[DFT (PBEsol)] Bi3 Sb1 Te6, atomically thin sheet, under an in-plane biaxial strain of +1%: VBM depth below vacuum = 5.30 eV
[DFT (PBEsol)] Bi2 Sb4 Te9, atomically thin sheet: VBM depth below vacuum = 5.05 eV
[DFT (PBEsol)] S3 Se1 W2, atomically thin sheet (remark: doubtful): VBM depth below vacuum = 5.35 eV
[r2SCAN meta-GGA] SnCdTe2, sheet (remark: doubtful): VBM depth below vacuum = 5.26 eV
[HSE03] Mo1 Se4 W1, atomically thin sheet: VBM depth below vacuum = 5.50 eV
[HSE06@PBE] Mo2 S3 Se1, atomically thin sheet, uniaxial ε = -0.75% along the shortest lattice translation (remark: doubtful): VBM depth below vacuum = 5.70 eV
[DFT (PBE)] WMoS4, sheet, -0.5% biaxial strain in its plane: VBM depth below vacuum = 5.79 eV
[WC] arsenic(III) selenide, atomically thin sheet, uniaxial ε = -1.2% along the shortest lattice translation: VBM depth below vacuum = 5.06 eV